Calculated properties

A F-on-S substitution (F(S)) in Ac3Si2S8I (space group C2/c) (8f site at (0.07, 0.15, 0.54)) was studied in r²SCAN+rVV10 with HSE06 band edges, where its E(+/-) - E_VBM equals 2.76 eV and its E_CBM - E(+/-) equals 1.24 eV.
A H interstitial (H(i)) in Y2WO6 (space group P212121) was studied in r²SCAN with HSE06 band edges, where its zero-phonon energy for hole capture at a centre of charge 0 equals 4.10 eV, its Franck–Condon shift for hole capture at charge 0 equals 0.95 eV, its mean phonon energy ħω for hole capture at q = 0 equals 80 meV, its lower bound to the Huang-Rhys S factor for hole capture at a centre in charge state 0 equals 11.8, its classical hole capture barrier (q = 0) equals 2.61 eV and its Eem (radiative h⁺ capture, initial charge 0) equals 3.15 eV.
The In-Co pair (In(Si)–Co(i)) in diamond cubic Si (space group Fd-3m) was studied in HSE06, where its complex binding energy for EF at the VBM (> 0 is attractive) equals 0.39 eV, its complex binding energy for EF at midgap (> 0 is attractive) equals 0.53 eV, its complex binding energy for EF at the CBM (> 0 is attractive) equals 0.47 eV and its complex binding energy for neutral defects (> 0 is attractive) equals 1.48 eV.
Within r²SCAN+rVV10 with HSE06 band edges, an In-on-Cd substitution (In(Cd)) in HgCd2Se3 (space group Cc) (Wyckoff 4a (0.5, 0.08, 0.5), at the chemical potential limit that most favors the defect) is found to have a charge-state +1 formation energy (EF at the VB maximum) of -0.94 eV and a charge-state 0 formation energy (EF at the VB maximum) of -0.02 eV.
Within HSE06, the Lu-Mg pair (Lu(Hf)–Mg(Hf)) in m-HfO2 is found to have a complex binding energy for EF at midgap (> 0 is attractive) of -0.32 eV and a complex binding energy for EF at the CBM (> 0 is attractive) of -0.32 eV.
Within HSE06, F on O's site in TiSi2O6 (space group C2/c) (site 8f at 0.14 0.24 0.22) (remark: further charges may be stable) is found to have an E(+/0) - E_VBM of 3.74 eV and an E_CBM - E(+/0) of 1.47 eV.
Within r2SCAN, the Gd11Y5O24(110) surface (space group C2) (top layer GdO3, then 2 Gd and YO3, from the bulk band edges) is found to have an electron affinity χ of 0.72 eV.
A Mg-on-Y substitution (Mg(Y)) in Y3ScO6 (space group Cmc21) (crystallographic site 8b, atomic coordinates (0.2, 0.39, 0.05)) was studied in r²SCAN with HSE06 band edges, where its ZPL of the conduction-band-to-defect transition (initial charge state 0) equals 4.17 eV, its structural relaxation energy after a defect of charge 0 captures an electron equals 1.39 eV, its average phonon energy for electron capture in charge state 0 equals 54 meV, its lower bound on the electron–phonon coupling strength (Huang–Rhys S) for electron capture at defect charge 0 equals 25.7, its classical electron capture barrier ΔEb (initial charge 0) equals 1.39 eV and its luminescence peak if a centre of charge 0 captures an electron radiatively equals 2.78 eV.